substitutional nitrogen (N_O) with additional hydrogen near the a-HfO2/a-In2O3 heterointerface, 2.3 Å into the amorphous In2O3 from interface 1 / hybrid DFT (HSE06) (remark: one site in one model; shallow levels aren't counted; the passivant doesn't stay bonded at the defect; includes a wider rearrangement of the stack; a more oxidized form may be more stable; its depth differs with its charge) / stable defect charge at EF − EV = 0, with EV that of a-In2O3: 6 e / stable charge state with the Fermi level at the conduction band minimum of a-In2O3: 0.00 e